DFT results

β-strontium disilicide (space group I4$_{1}$/amd) / LDA (remark: doubtful: it includes the strain energy of another functional's geometry) / energy relative to the P4332 structure -24.21 meV/atom